Calculated properties

Formula, Space group, System, Functional, Remark, E_vac − EF [eV]
MnFe3Co, Imm2, "(100) surface, 3.6 Å film", DFT-HSE06, doubtful, 3.70